Simulation summary

r²SCAN+rVV10 gives ScSbSe in P4/nmm an elastic shear modulus of 42 GPa and an elastic modulus of 103 GPa.

a thermal average over PBEsol's bands (fitted to HSE06's, with spin-orbit coupling) predicts that cubic MgCd3Se4 in P-43m, No. 215 has a hole conductivity effective mass (HSE06 bands) of 0.889 m₀.

r²SCAN predicts that Y3TaPd12 in P4/mmm has a cell volume per atom of 16.6 A^3/atom.

r²SCAN+rVV10 gives Ge2TeSe in Pm a net magnetic moment μ of 0.00 μB per atom.

r²SCAN+D4 gives Hg3I2 in Fdd2 a cell volume per atom of 37.7 A^3/atom.

vdW-DF3-opt2 gives orthorhombic WTe2 a net magnetic moment μ of 0.00 μB per atom.

r²SCAN predicts that orthorhombic SrAgIn4(100) in Cmcm, No. 63 has a work function φ of 3.82 eV.

HSE gives tetragonal BaCaTi2O6 in I4mm, No. 107 an ε∞ of 4.60, a lowest optical phonon frequency ω_opt(Γ) of -58 cm^-1 and a highest Γ-point phonon frequency including LO–TO splitting of 845 cm^-1.